Density, by material and method

Ni2FeS4 (Fd-3m). Measurements give 4.8 g/cm³ (violarite), 4.725 g/cm³ (violarite, spinel type, 298 K, X-ray diffraction), 4.79 g/cm³ (violarite, calculated from cell constant and ideal composition, X-ray cell) and 4.723 g/cm³ (spinel, from unit cell). Calculations give 4.47 g/cm³ with r2SCAN.

CoP (Pnma). Measurements give 6.402 g/cm³ (x-ray). Calculations give 6.51 g/cm³ with PBE, 6.75 g/cm³ with PBEsol, 6.6 g/cm³ with r2SCAN and 6.65 g/cm³ with r²SCAN+rVV10.

hexagonal Pr2O3. Measurements give 6.9 g/cm³ (hexagonal, 298 K) and 6.88 g/cm³ (trigonal). Calculations give 6.85 g/cm³ with r2SCAN, 7.161 g/cm³ with PBE and 6.94 g/cm³ with r²SCAN+rVV10.

BaSiF6 (R-3m). Measurements give 4.279 g/cm³ (288 K), 4.29 g/cm³ (rhombohedral), 4.28 g/cm³ (294 K) and 4.3 g/cm³. Calculations give 4.36 g/cm³ with PBE0, 4.44 g/cm³ with r2SCAN, 4.353 g/cm³ with HSE06, 4.23 g/cm³ with PBE and 4.53 g/cm³ with r²SCAN+rVV10.